Calculated properties

LaMnSbO6 (0001) (P312, trigonal), half a layer of La termination above 3 O
functional: r2SCAN+U
m_loc of the uppermost Mn sites: 2.56 Bohr magnetons

Sr2Fe3O3Se2 (010) (Pbam, orthorhombic), Se termination above Sr
functional: r²SCAN
m_loc of the uppermost Fe sites: 3.14 Bohr magnetons

V5Si3 (P63/mcm), (10-10) surface, ending in Si over V
functional: r²SCAN
m_loc of the uppermost V sites: 0.62 Bohr magnetons

MnSi2 (101) (P4/mmm, tetragonal), Si termination above Mn
functional: r²SCAN
m_loc of the uppermost Mn sites: 1.50 Bohr magnetons

9R-BaMnO3 (R-3m), (10-14) surface, ending in half a plane of O over Mn
functional: r2SCAN+U
m_loc of the uppermost Mn sites: 2.28 Bohr magnetons

BaMnO2Se (Cmcm), (131) surface, ending in MnO over O
functional: r²SCAN
m_loc of the uppermost Mn sites: 3.07 Bohr magnetons

SrFe2(P2O7)2 (112) (P-1, triclinic), O termination above half a layer of O and O
functional: r2SCAN+U
m_loc of the uppermost Fe sites: 3.86 Bohr magnetons

hexagonal Mn5Si3 (10-10), Si termination above Mn
functional: r²SCAN
m_loc of the uppermost Mn sites: 2.94 Bohr magnetons

Bi6IrO12 (11-20) (R-3, rhombohedral), Bi termination above O and BiO
functional: r²SCAN
m_loc of the uppermost Ir sites: 1.01 Bohr magnetons

InRu2O6 (P-3m1), (0001) surface, ending in In over 3 O
functional: r²SCAN
m_loc of the uppermost Ru sites: 0.67 Bohr magnetons

C15 EuRh2 (111), half a layer of Rh termination above Eu
functional: r²SCAN
m_loc of the uppermost Rh sites: 0.50 Bohr magnetons
m_loc of the uppermost Eu sites: 6.83 Bohr magnetons

GaRuO4 (001) (P21/c, monoclinic), 2 O termination above GaRu
functional: r²SCAN
m_loc of the uppermost Ru sites: 1.22 Bohr magnetons